Simulation summary

PBEsol on HSE06 geometries run on monoclinic hafnium oxide, Ta in an interstitial position (Taᵢ), charge -2, spin 1/2, about C1 symmetry, nucleus: Hf with 7 O at 2.04 to 2.28 Å, 3.5 Å from the atom with the most spin (remark: this charge is never the stable one) finished: spin density integrated over the atom's Voronoi cell = 0.029 electrons
PBEsol on HSE06 geometries run on zincblende Si₀.₅Ge₀.₅ (F-43m, #216), Ge vacancy neighboring F in an interstitial position (V_Ge–Fᵢ), an ordered alloy, charge -2, spin 1/2, about Cs symmetry, nucleus: Si with 4 Ge at 2.40 to 2.42 Å, 6.27 Å from the atom with the most spin, mean of 2 alike finished: spin density integrated over the atom's Voronoi cell = 0.014 electrons
hybrid DFT (HSE06) run on 4H-silicon carbide, Si vacancy neighboring H in an interstitial position (V_Si–Hᵢ), 4H polytype, charge -1, spin 1, on the hexagonal site of Si, about C3v symmetry, nucleus: Si with 4 C at 1.83 to 1.90 Å, 1.83 Å from the atom with the most spin, mean of 3 alike finished: spin density integrated over the atom's Voronoi cell = 0.001 electrons, s-orbital spin population in the atom's PAW sphere = -0.003 electrons, spin-up minus spin-down p occupation in the atom's PAW sphere = -0.006 electrons, N_d↑ − N_d↓ in the atom's PAW sphere = 0.006 electrons
DD-PBE0 on HSE06 geometries run on hafnon (hafnium silicate), B-for-Si substitution (B_Si), charge +1, spin 1, about C2v symmetry, nucleus: Hf with 8 O at 2.11 to 2.28 Å, 3.99 Å from the atom with the most spin (remark: a lower, rearranged state exists) finished: spin density integrated over the atom's Voronoi cell = 0.002 electrons
DD-PBE0 on HSE06 geometries run on α-quartz silica, Al-for-Si substitution neighboring a F-for-O substitution (Al_Si–F_O), charge +1, spin 1/2, about C1 symmetry, nucleus: Si with 4 O at 1.60 to 1.63 Å, 3.65 Å from the atom with the most spin (remark: HSE06, which gave the structure, may spread the hole too far) finished: spin density integrated over the atom's Voronoi cell = -0.003 electrons
hybrid DFT (HSE06) run on wurtzite GaN (P63mc), vacancy of Ga next to interstitial H, charge -1, spin 1/2, about C1 symmetry, nucleus: Ga with 4 N at 1.92 to 1.95 Å, 1.94 Å from the atom with the most spin finished: spin density integrated over the atom's Voronoi cell = -0.002 electrons, s-orbital spin population in the atom's PAW sphere = -0.005 electrons, spin-up minus spin-down p occupation in the atom's PAW sphere = -0.011 electrons, N_d↑ − N_d↓ in the atom's PAW sphere = 0.010 electrons
hybrid DFT (HSE06) run on zinc-blende InP (F-43m), vacancy of In, charge 0, spin 1/2, about Cs symmetry, nucleus: In with 3 P at 2.59 to 2.70 Å and 1 In at 3.09 Å, 3.65 Å from the atom with the most spin, mean of 2 alike (remark: a lower, rearranged state exists; the state is in doubt) finished: spin density integrated over the atom's Voronoi cell = 0.065 electrons, s-orbital spin population in the atom's PAW sphere = 0.018 electrons, spin-up minus spin-down p occupation in the atom's PAW sphere = 0.019 electrons, N_d↑ − N_d↓ in the atom's PAW sphere = 0.011 electrons
DD-PBE0 on HSE06 geometries run on c-silicon, substitutional B impurity neighboring Co in an interstitial position (B_Si–Coᵢ), charge 0, spin 1, about C3v symmetry, nucleus: Si with 1 B at 2.09 Å and 3 Si at 2.39 Å, 4.26 Å from the atom with the most spin finished: spin density integrated over the atom's Voronoi cell = -0.001 electrons
r²SCAN on HSE06 geometries run on rutile titanium dioxide (P4₂/mnm, #136), Al-for-Ti substitution (Al_Ti), charge 0, spin 1/2, about C1 symmetry, nucleus: O with 3 Ti at 1.90 to 2.02 Å, 2.77 Å from the atom with the most spin, mean of 2 alike finished: spin density integrated over the atom's Voronoi cell = 0.029 electrons
hybrid DFT (HSE06) run on alpha-Al2O3 (R-3c), F on O's site next to a vacancy of O, charge 0, spin 1/2, about C1 symmetry, nucleus: Al with 4 O at 1.84 to 1.97 Å and 1 F at 2.07 Å, 2.62 Å from the atom with the most spin finished: spin density integrated over the atom's Voronoi cell = 0.232 electrons, s-orbital spin population in the atom's PAW sphere = 0.075 electrons, spin-up minus spin-down p occupation in the atom's PAW sphere = 0.057 electrons, N_d↑ − N_d↓ in the atom's PAW sphere = 0.011 electrons
DD-PBE0 on HSE06 geometries run on β-Si3N4 (P63/m), interstitial C, charge +3, spin 1/2, about Cs symmetry, nucleus: Si with 4 N at 1.67 to 1.89 Å and 1 C at 2.18 Å, 2.18 Å from the atom with the most spin, mean of 2 alike finished: spin density integrated over the atom's Voronoi cell = 0.007 electrons
r²SCAN on HSE06 geometries run on C (Fd-3m), O on C's site next to a vacancy of C, charge -2, spin 1, about Cs symmetry, nucleus: C with 4 C at 1.54 to 1.55 Å, 2.43 Å from the atom with the most spin, mean of 2 alike finished: spin density integrated over the atom's Voronoi cell = 0.032 electrons
r²SCAN on HSE06 geometries run on monoclinic IGZO (InGaZnO₄) (P2/m, #10), Mn-for-Ga substitution (Mn_Ga), Ga and Zn ordered in rows, charge 0, spin 2, about Cs symmetry, nucleus: Mn with 5 O at 1.90 to 1.97 Å, part of the defect and with the most spin finished: spin density integrated over the atom's Voronoi cell = 3.713 electrons
r²SCAN on HSE06 geometries run on zincblende gallium arsenide, arsenic–gallium divacancy (V_As–V_Ga), charge -1, spin 1/2, about Cs symmetry, nucleus: Ga with 3 As at 2.47 Å, with the most spin (remark: this charge is never the stable one) finished: spin density integrated over the atom's Voronoi cell = 0.419 electrons
DD-PBE0 on HSE06 geometries run on zincblende gallium phosphide (F-43m, #216), P vacancy (V_P), charge +2, spin 1/2, about C3v symmetry, nucleus: Ga with 3 P at 2.31 Å, with the most spin, mean of 3 alike (remark: this charge is never the stable one) finished: spin density integrated over the atom's Voronoi cell = 0.172 electrons
hybrid DFT (HSE06) run on Si2N2O (Cmc21), vacancy of N, charge -2, spin 1/2, about C1 symmetry, nucleus: Si with 1 O at 1.68 Å, 2 N at 1.78 to 1.82 Å and 1 Si at 2.36 Å, 2.36 Å from the atom with the most spin finished: spin density integrated over the atom's Voronoi cell = 0.138 electrons, s-orbital spin population in the atom's PAW sphere = 0.004 electrons, spin-up minus spin-down p occupation in the atom's PAW sphere = 0.016 electrons, N_d↑ − N_d↓ in the atom's PAW sphere = 0.014 electrons
DD-PBE0 on HSE06 geometries run on baddeleyite (zirconia), Cl-for-O substitution (Cl_O), charge 0, spin 1/2, on the O site with 3 Zr at a mean 2.09 Å, about C1 symmetry, nucleus: Zr with 6 O at 2.10 to 2.27 Å and 1 Cl at 2.44 Å, with the most spin finished: spin density integrated over the atom's Voronoi cell = 0.380 electrons
DD-PBE0 on HSE06 geometries run on monoclinic ordered Hf₀.₅Zr₀.₅O₂ (Pc, #7), Ti-for-Hf substitution (Ti_Hf), polar orthorhombic phase, Hf and Zr in alternate (001) planes, charge -1, spin 1/2, about C1 symmetry, nucleus: Hf with 7 O at 2.04 to 2.30 Å, 3.75 Å from the atom with the most spin finished: spin density integrated over the atom's Voronoi cell = 0.002 electrons